First-principles data

DFT-r2SCAN run on Cr1 Nb2 Ru1 (P4/mmm) finished: unscreened plasma energy of free electrons = 4.18 eV, least unscreened plasma energy over polarisations = 3.90 eV, lowest plasmon = 10.90 eV, plasmonic quality −ε1/ε2 at 633 nm = 0.09, sunlight absorbed by an opaque piece = 37 %, daylight through a 10 nm film = 14 %
DFT-r2SCAN run on La1 Zn4 (Cmcm) finished: unscreened plasma energy of free electrons = 3.93 eV, least unscreened plasma energy over polarisations = 3.70 eV, lowest plasmon = 12.51 eV, plasmonic quality −ε1/ε2 at 633 nm = 0.28, sunlight absorbed by an opaque piece = 35 %, daylight through a 10 nm film = 26 %
DFT-r2SCAN run on La1 Mg11 Pd1 (C2/m) finished: unscreened plasma energy of free electrons = 3.92 eV, least unscreened plasma energy over polarisations = 3.40 eV, lowest plasmon = 11.10 eV, plasmonic quality −ε1/ε2 at 633 nm = 1.1, sunlight absorbed by an opaque piece = 26 %, daylight through a 10 nm film = 26 %
DFT-r2SCAN run on Cu2 Pd3 Si1 (Cmmm) finished: unscreened plasma energy of free electrons = 5.79 eV, least unscreened plasma energy over polarisations = 4.93 eV, lowest plasmon = 15.86 eV, plasmonic quality −ε1/ε2 at 633 nm = 0.42, sunlight absorbed by an opaque piece = 34 %, daylight through a 10 nm film = 31 %
DFT-r2SCAN run on cubic perovskite SrNbO₃ finished: unscreened plasma energy of free electrons = 4.81 eV, lowest plasmon = 2.24 eV, width of clear window above plasmon = 0.51 eV, plasmonic quality −ε1/ε2 at 633 nm = 5.3, sunlight absorbed by an opaque piece = 34 %, daylight through a 10 nm film = 97 %
r2SCAN+rVV10 run on As3 F1 La4 (Cmmm) finished: unscreened plasma energy of free electrons = 3.16 eV, least unscreened plasma energy over polarisations = 3.05 eV, lowest plasmon = 10.59 eV, sunlight absorbed by an opaque piece = 63 %, daylight through a 10 nm film = 55 %, width of hyperbolic range = 0.00 eV
DFT-r2SCAN run on Zr2Ti5Ni2Zn (P4/mbm) finished: unscreened plasma energy of free electrons = 2.70 eV, least unscreened plasma energy over polarisations = 1.52 eV, lowest plasmon = 15.48 eV, plasmonic quality −ε1/ε2 at 633 nm = 0.05, sunlight absorbed by an opaque piece = 40 %, daylight through a 10 nm film = 20 %
DFT-r2SCAN run on Ca1 Pt2 Zn1 (R3̄m) finished: unscreened plasma energy of free electrons = 3.50 eV, least unscreened plasma energy over polarisations = 3.19 eV, lowest plasmon = 12.33 eV, plasmonic quality −ε1/ε2 at 633 nm = 0.03, sunlight absorbed by an opaque piece = 39 %, daylight through a 10 nm film = 25 %